First-principles data

Calculations on Li in an interstitial position adjacent to a substitutional Sn atom (Li_i–Sn_Ge) in germanium (at the measured lattice, charge +1) with r2SCAN (remark: such values missed their lab check; one k-point can split like atoms by about 0.3 eV) yield an initial-state Ge 2p core-level binding energy shift relative to the pristine crystal for an atom 5.9 Å from the defect center of 0.27 eV.